FeRu3 [P63/mmc] by r2SCAN -> DOS near EF (about ±0.2 eV) 0.837 states/eV per atom
Fe2SSe [P4mm], 2D slab, 3 layers by r2SCAN (remark: doubtful) -> DOS near EF (about ±0.2 eV) 0.570 states/eV per atom
TiTaC2 [R-3m], (11-20) surface, 7.7 Å film by r2SCAN -> DOS near EF (about ±0.2 eV) 0.329 states/eV per atom
PdNiB [Pmn21], (100) surface, 6.1 Å film by LDA -> DOS near EF (about ±0.2 eV) 0.570 states/eV per atom
TaMo4 [R-3m], (0001) surface, 9.1 Å film by PBE -> DOS near EF (about ±0.2 eV) 0.783 states/eV per atom
L12 Pd3Fe, (111) surface, 8.8 Å film by PBE -> DOS near EF (about ±0.2 eV) 0.816 states/eV per atom, spin polarization near EF -47.69 %, highest spin magnetic moment among all atomic sites 3.312 μB
Hf2TiCN2 [Imm2], (010) surface, 9.0 Å film by WC -> DOS near EF (about ±0.2 eV) 0.263 states/eV per atom
Ge2Si [I4/mmm], 2D slab, 3 layers by r2SCAN (remark: doubtful) -> DOS near EF (about ±0.2 eV) 0.360 states/eV per atom